{"compound": "InGa2P3", "space_group": "Imm2", "system": "at 2 GPa", "method": "PBEsol", "minimum optical phonon frequency ω_min at the Γ point (imaginary modes negative) [1/cm]": 73.13, "⟨ε_∞⟩": 10.72, "polarization-averaged long-wavelength refractive index": 3.274}